Calculated properties

r2SCAN+rVV10 predicts that Sr5P3H (P6_3/mcm) has a ΔE_hull of 0.0 meV/atom, a cohesive energy per atom of 3.74 eV per atom and a D_calc of 3.83 g/cm³.
r2SCAN+U shifted to the HSE06 gap predicts that Rb3CuMn2Cl9 (C2/m) has a calculated absorption onset relative to the band gap of 0.00 eV, an optical absorption edge at 10 μm⁻¹ (direct transitions only) of 2.06 eV and an ideal solar cell efficiency η (thickness L = 0.5 μm, direct absorption) of 31.3 %.